compound, space group, system, functional, remark, result
CHCHCHCCHCHO + O → CHCHCHCCHCO + OH reaction with all species adsorbed on Ir(111), -, -, optB88-vdW//rev-vdW-DF2, not checked against measurements, "energy change of the surface reaction, each species adsorbed on its own -0.16 eV"
C interstitial near SiO2 on polar-face 4H-SiC, -, "d = 4.2 Å on the 4H-SiC side of interface 1 with SiO2, Si face (0001), bonding 1C+2Si (q = +2), 1C+3Si (q = -2)", TASK, one site in one model; a lower state of another sort isn't counted; the same calculation in HSE06 missed its lab check, "spacing of the (q/q−1) and (q+1/q) charge transition levels, U_eff = ε(q/q−1) − ε(q+1/q), at q = +1 0.78 eV"
formation of MoH(O)(SiH3O)Br2 from MoO2Br2 and SiH4 via gas-phase addition, -, -, CCSD(T)//ωB97X-D3(BJ), "not checked against measurements; its basis overbinds saddles with such heavy atoms, so the barrier is probably too low", "ΔH‡ (298 K, singlet path, vs. separated reactants) 90.3 kJ mol⁻¹"
amorphous SiO2 with 4.1×10¹⁴ OH/cm², -, "reaction O-H* + HfCpCl3 → O-Hf(C5H5)Cl2* + HCl (HfCpCl3 = trichloro(cyclopentadienyl)hafnium) at a full inhibitor layer of acetic acid (bound by AcOH + OH* → C2H3O2* + H2O; 3.4 per nm²), less one molecule per cell,, 1.45 nm² periodic slab, gas held at 10 Pa", transition-state theory on r²SCAN+rVV10, not checked against measurements; one patch of a glass that a learned potential made; the slab has a lower form; with estimated vibrations, "Arrhenius Ea of the reaction from the adsorbed state at 250 °C 0.67 eV; log10(A / s⁻¹) for the reaction from the adsorbed state at 250 °C 13.1; log10 of the forward rate constant from the adsorbed state (s⁻¹) at 250 °C 6.6; lg(k_rev/s⁻¹), T = 250 °C 10.6; Arrhenius desorption energy E_des of the gaseous product, T = 250 °C 0.27 eV; log10 of the pre-exponential factor for product desorption in s⁻¹ at 250 °C 14.5"
h-BN, P63/mmc, Co on B's site, DD-RSH-CAM, this method missed its lab check, most positive thermodynamically stable charge state 1 e
aqueous silicon oxynitride etch step in which water breaks the Si-O bond of the model cluster Si(NH2)3-OSiH3 with the help of H3PO4, -, "1 M etchant, 3 more waters treated explicitly, associative channel", ωB97M-V/C-PCM//B3LYP-D4, "this method missed its lab check; in ωB97M-V/SMD it lies below a neighboring minimum, so is no barrier from that side", "free energy of the third transition state (2 hydrogen transfers) relative to the isolated reactants at 25 °C 20.6 kJ mol⁻¹; G_rel of the 4th TS (H transfer, 25 °C, zero at separated reactants) -24.7 kJ mol⁻¹"
w-AlN, -, "native N interstitial next to a substitutional O impurity at the N site, charge-state-specific ground-state geometry", hybrid DFT (HSE06), not checked against measurements, "formation energy relative to the unstrained crystal at -1.5% hydrostatic volume strain, defect charge 0 187 meV; formation energy relative to the unstrained crystal at +1.5% hydrostatic volume strain, defect charge 0 -182 meV; formation energy at -2% (001) biaxial strain relative to the unstrained crystal, q = 0 158 meV; formation energy at +2% (001) biaxial strain relative to the unstrained crystal, q = 0 -263 meV; strain-induced shift in formation energy for the lowest-energy defect orientation, uniaxial stress along [100], -1% strain, q = 0 1 meV; strain-induced shift in formation energy for the lowest-energy defect orientation, uniaxial stress along [100], +1% strain, q = 0 -52 meV"
scandium-doped wurtzite AlN (41.7% of cation sites), -, "(0001) film, equibiaxial strain -1%, one SQS realization (Al28Sc20N48), single polarization domain", DFT (LDA), not checked against measurements, elastic stiffness C11 302 GPa; elastic stiffness C12 165 GPa; elastic stiffness C13 148 GPa; elastic stiffness C33 163 GPa; elastic stiffness C44 97 GPa
C14 SrMg2, P6_3/mmc, r2SCAN-optimized geometry, HSE06 + Boltzmann transport with a constant relaxation time, the same calculation in r2SCAN missed its lab check on Hall coefficients for a constant mean free path, "ordinary RH (B ∥ a, B → 0, 295 K) 9.00 ×10⁻¹⁰ m³/C; ordinary weak-field Hall coefficient at 295 K with the field along the c axis (negative for electron-like carriers) 3.23 ×10⁻¹⁰ m³/C; ordinary Hall effect (OHE) coefficient averaged over orientations at 295 K (weak field, negative for electrons) 7.08 ×10⁻¹⁰ m³/C"
H-covered 4H-SiC(000-1), -, "reaction SiCl2(g) + H* → SiHCl2* (insertion in a surface bond) at a surface C atom, 0.98 nm² cell", rev-vdW-DF2//r²SCAN+rVV10, not checked against measurements, "adsorption energy before reaction, E(adsorbed) − E(separated) -0.35 eV; ΔE_rxn from the separated reactants to the product -1.74 eV"
NiCl2(10-14), -, "reaction Ni(PF3)* + 2 Cl* → Ni vacancy + NiCl2(PF3)(g) at a top Ni atom (originally bonded to 5 Cl), 1.44 nm² cell", r²SCAN+rVV10, not checked against measurements; another spin state is close in energy, energy required for desorption of the etch product 3.43 eV
amorphous Al2O3 with 7.2 OH per nm², -, "reaction O-H* + SiMe(NMe2)3 → O-SiMe(NMe2)2* + HNMe2 (SiMe(NMe2)3 = tris(dimethylamino)(methyl)silane), 1.11 nm² cell", r²SCAN+rVV10, not checked against measurements; one patch of a glass that a learned potential made; the gaseous product is hardly bound there; the slab has a lower form, "reaction energy before product desorption, relative to the separated reactants -0.53 eV"
monoclinic ZrO2, P2_1/c, "W interstitial defect, at the energy minimum of the migration path", DFT-PBEsol, a rival form or path lies close; not checked against measurements, "relaxation volume for q = +2, EF at the VBM 14.0 Å^3; charge-state +2 relaxation volume, Fermi level pinned to the conduction band edge 15.9 Å^3"
a-InGaZnO (In:Ga:Zn = 3:1:2), -, "Zn atom (bonded to 4 O and 1 H; to 4 O without the defect; 1.72 Å from the defect) at interstitial H (charge -1; as H on metal; nearest metals Zn at 1.7 Å, Zn at 1.7 Å, In at 3.0 Å, In at 3.2 Å and Ga at 3.3 Å)", LAK on r²SCAN geometries, such values missed their lab check; a learned potential made the glass; the structure isn't a minimum in HSE06; usually not the lowest form at this charge; includes a lasting rearrangement of the glass, ⁶⁷Zn C_Q 14.6 MHz
gas-phase dissociative ionization e⁻ + Si(tBu)F2 → SiF2 + tBu⁺ + 2 e⁻, -, -, CCSD(T)//ωB97X-D3(BJ), not checked against measurements, minimum energy thermochemically required for the reaction at 0 K 8.22 eV
InGaZnO4 in the amorphous state, -, "O atom (neighbours In at 2.13 Å (which has 5 O), Ga at 2.17 Å (5 O), In at 2.21 Å (5 O), In at 2.25 Å (6 O); 2.35 Å from the defect) at an O vacancy (charge +2; the missing O was bonded to 3 In and 1 Zn; nearest metals In at 2.2 Å, In at 2.4 Å, Zn at 2.5 Å, In at 2.5 Å and Zn at 3.1 Å), smeared by 1 eV, energy axis anchored to the peak position measured for ZnO", LAK with a full core hole on r²SCAN geometries, such values missed their lab check; a learned potential made the glass, O K-edge XANES onset energy at σ = 0.25 Mb 531.26 eV; center of gravity of the O K-edge absorption from 528 to 548 eV 538.12 eV; energy of the 1st of 2 peaks in the oxygen K-edge X-ray absorption spectrum 532.3 eV; hν at the 2nd of 2 O K-edge absorption maxima 538.9 eV
CF4 on the (0001) face of β-Si3N4 with surface densities of 6.0 nm⁻² F and 6.0 nm⁻² NH, -, "molecular adsorption, coverage 0.67 nm⁻²", HSE06-D3//r²SCAN+rVV10, not checked against measurements, "E_slab+ads − E_slab − E_ads,free -0.18 eV"
complex formation step C3H10N2 + [In(H2O)6]³⁺ ⇌ [In(C3H11N2)(OH)(H2O)4]³⁺ + H2O in aqueous medium, -, "ligand, in any protonation state: 1,3-diaminopropane", ωB97M-V/SMD//B3LYP-D4 with 12 explicit outer waters, this method missed its lab check; the method's mean absolute error on like measurements is 1.8 log units, log10 of the complex formation constant at 25 °C 12.2; standard-state reaction Gibbs free energy (25 °C) -69.7 kJ mol⁻¹
H2O2 + Ti(OH)3(OTi(OH)3) → Ti(OH)3(OOH) + Ti(OH)4 (in water), -, "non-ionized species at 1 mol·L⁻¹ in pure water, solvent not modeled explicitly", LC-ωPBE-D3(BJ)/SMD//B3LYP-D4, checked against only a few measurements, ΔG_rxn at 25 °C 14.7 kJ mol⁻¹
the aqueous cleavage of the P-O bond of PO(OH)2-OPO(OH)2 (a cluster model of phosphosilicate glass) by acid hydrolysis with H3O⁺, -, "3 further explicit waters, etchant at 1 mol/L, associative path", r²SCAN-D4/SMD//B3LYP-D4, "this method missed its lab check; probably too high, as the hydronium must stay beside the bond", "Gibbs energy change ΔG for forming the prereaction complex from the separated reactants at 25 °C -18.2 kJ mol⁻¹; ΔG of the adduct intermediate with respect to the separate reactants at 25 °C 68.6 kJ mol⁻¹; ΔG‡ of TS2 (P–O scission with 3 H transfers, 25 °C) measured from the separated reactants 60.9 kJ mol⁻¹; Gibbs free energy of the product complex relative to the separated reactants at 25 °C -31.3 kJ mol⁻¹"
gas-phase reaction GeH3(NCO) → GeH2 + HNCO, -, -, transition-state theory on CCSD(T)//PBE0-D3(BJ), not checked against measurements, log10 k∞ (s⁻¹) at 200 °C -14.6; log10 k∞ (s⁻¹) at 300 °C -9.7; log10 k∞ (s⁻¹) at 400 °C -6.2
electron-induced loss of a singly charged chlorine cation from gas-phase SiHCl leaving neutral SiH and 2 free electrons, -, -, PBE0-D3(BJ)//ωB97X-D3(BJ), not checked against measurements, minimum energy thermochemically required for the reaction at 0 K 17.36 eV
"Si(111), with one H on each top Si atom, then modified (added H: 1.7 per nm²)", -, "recoil ejection of SiH from the surface, single trajectory, recoil energy 9.896 eV, whole SiH group kicked along the outward surface normal, 3 Si–Si bonds to the surface, group's Si atom 1.50 Å below the topmost atom, 1.15 nm² cell, 0 K", r²SCAN molecular dynamics, -, maximum atomic displacement in the slab as the SiH clears the surface 0.64 Å
gas-phase DEA reaction PFCl + e⁻ → PCl + F⁻, -, -, CCSD(T)//ωB97X-D3(BJ), not checked against measurements, minimum energy thermochemically required for the reaction at 0 K 1.44 eV